DFT results

| Formula | Symmetry | Case | Functional | Remark | Result |
|---|---|---|---|---|---|
| Nb₂SbO₇F | Cmmm | biaxially strained by -3% in the (001) plane | HSE06 hybrid DFT | - | maximum first-shell bond length around fluorine 2.027 angstrom; strain perpendicular to the (001) plane 0.454 % |
| CdCrSi4O10 | P4/ncc | on the lattice of MgCrSi4O10 | PBEsol+DMFT | - | largest local d moment surviving at long times in the paramagnet 3.885 μ_B; maximum instantaneous local moment of a d shell 3.945 μ_B |
| Ru₂NiAgAl₂ | P4mm | at a pressure of 5 GPa | DFT (PBEsol) | - | near-Fermi-level density of states (DOS, window half-width ≈ 0.4 eV) 0.803 states/eV per atom |
| BaReF₆ | R3̄m | - | SevenNet-0 (machine-learned potential) | without LO-TO splitting | highest optical phonon frequency at Γ 584 cm-1 |
| Cd₅BeSe₄Te₂ | P3m1 | - | DFT (PBEsol) | - | average volume per atom 28.3 A^3/atom |
| D019 MoCo₃ | - | - | HSE06 hybrid DFT | doubtful | near-Fermi-level density of states (DOS, window half-width ≈ 0.2 eV) 0.310 states/eV per atom; spin polarisation near the Fermi level -2.16 %; maximum site-projected spin moment 1.101 μ_B |
| Co₂PdSi₂ | P4/mbm | biaxially strained by -1.2% in the (100) plane | DFT (PBEsol) | - | average volume per atom 11.3 A^3/atom |
| Fe₂Au₆Ag | C2/m | - | WC | - | near-Fermi-level density of states (DOS, window half-width ≈ 0.2 eV) 0.874 states/eV per atom; spin polarisation near the Fermi level -67.10 %; maximum site-projected spin moment 3.101 μ_B |
| Cd₃Zn₃Se₅Te | P3m1 | +1.6% equibiaxial strain in (0001), other strain components zero | WC | - | calculated energy band gap 0.42 eV |
| Ba₃CaIr₂O₈ | P3̄m1 | at the lattice parameters of Ba₃CaCo₂O₈ | DFT (PBEsol) | - | near-Fermi-level density of states (DOS, window half-width ≈ 0.4 eV) 0.359 states/eV per atom |
| Ge₇Si₅ | Pm | - | DFT (PBEsol) | - | calculated energy band gap 0.32 eV |
| In₂TaNbO₈ | P2 | biaxially strained by +1.2% in the (010) plane | GLLB-SC | - | calculated energy band gap 5.83 eV |
| UAg₂Ge₂ | I4/mmm | - | r2SCAN meta-GGA | - | net magnetic moment μ 0.58 μB/atom |
| ordered PbSe₀.₈Te₀.₂ | P6̄m2 | - | GFN1-xTB (tight binding) | - | average volume per atom 33.7 A^3/atom |
| LuCdSn₂ | P4/nmm | - | DFT (PBEsol) | - | average volume per atom 23.2 A^3/atom |
| Hf₂VS₆ | R3̄ | - | AM05+SOC | - | maximum site-projected spin moment 1.024 μ_B; highest atom-resolved orbital moment mL in absolute value 0.013 μ_B |